Formula, System, Theory, Remark, Result
perovskite CaTiO3 with 2 Gd for Ca and 1 Ca vacancy in 8 formula units, "lowest arrangement found, stress-free, space group Pm, pseudocubic axes a ≤ b ≤ c, single domain at 0 K and fixed strain", r2SCAN+rVV10 with PBEsol's Born charges and ε∞, "this method missed its lab check; the perovskite cell's tilts and polarity may come from its cation order; the cell is polar, so this may be a frozen ferroelectric's response; r2SCAN+rVV10 overestimates undoped CaTiO3's permittivity", differential permittivity along a averaged over fields from −1 to +1 MV/cm 97.4; field-induced polarization along a at 1 MV/cm 8.54 μC/cm2; energy-storage density W at E = 1 MV/cm (E ∥ a) 4.13 J/cm³
anatase TiO2 with 4 Sb for Ti and 1 Ti vacancy in 12 formula units, "lowest arrangement found, stress-free, space group P1, the ideal anatase cell's axes a ≤ b, single domain at 0 K and fixed strain", r2SCAN+rVV10 with PBEsol's Born charges and ε∞, this method missed its lab check, differential permittivity along a averaged over fields from −1 to +1 MV/cm 24.4; induced dipole moment per unit volume along a at 1 MV/cm (stiffer bias polarity) 2.06 μC/cm2; stored energy density at 1 MV/cm along a (stiffer field polarity) 1.03 J/cm³; polarization change ΔP along a under 1 MV/cm applied in the dielectrically softer sense 2.08 μC/cm2; a-axis stored energy density U at 1 MV/cm for the softer polarity 1.04 J/cm³
16-formula-unit anatase TiO2 cell containing 1 substitutional Gd_Ti and 1 interstitial H_i, "lowest-energy configuration found, zero stress, SG Pm, ideal anatase axes a ≤ b, single-domain, 0 K, strain held fixed", DFT (PBEsol), the same calculation in r2SCAN+rVV10 missed its lab check; functionals disagree on whether it's polar, differential permittivity along a averaged over fields from −1 to +1 MV/cm 60.2; field-induced polarization along a at 1 MV/cm 5.24 μC/cm2; energy-storage density W at E = 1 MV/cm (E ∥ a) 2.56 J/cm³